At the SG4 level, Mg3Sr3Ca5Ba (Cmm2) shows a formation enthalpy of -0.02 eV per atom.

According to optB86b-vdW, MnFe3B2 (Fmm2) (remark: doubtful: it includes the strain energy of another functional's geometry) has a formation enthalpy of -0.31 eV per atom.

At the LAK level, Co4Si3Ge5 (P-43m) (remark: doubtful: it includes the strain energy of another functional's geometry) shows a formation enthalpy of 0.08 eV per atom.

According to rev-vdW-DF2, CdSrBaAs2 (Cmc21) (remark: doubtful: it includes the strain energy of another functional's geometry) has a formation enthalpy of -1.01 eV per atom.

According to PET-OMat-S (machine-learned potential), SnV (P6/mmm) has a formation enthalpy of -0.08 eV per atom.

At the PBEsol level, Ga2Au2Y (I4/mmm) shows a formation enthalpy of -0.63 eV per atom.

According to N12, Bi2In4Ba (C2/m) has a formation enthalpy of -0.22 eV per atom.

At the PBEsol level, CaSr2BaSe4 (Cmmm) shows a formation enthalpy of -2.05 eV per atom.

According to r2SCAN+rVV10+SOC, ZrSc4Mg3 (P4/mmm) has a formation enthalpy of -0.04 eV per atom.

According to SCAN, AlNi2Zr (P63/mmc) has a formation enthalpy of -0.73 eV per atom.

At the PBEsol level, CsLiSO4 (cesium lithium sulfate) (F-43m) shows a formation enthalpy of -2.00 eV per atom.

At the LDA level, MoNbTaP3 (Cm) (remark: doubtful: it includes the strain energy of another functional's geometry) shows a formation enthalpy of -0.94 eV per atom.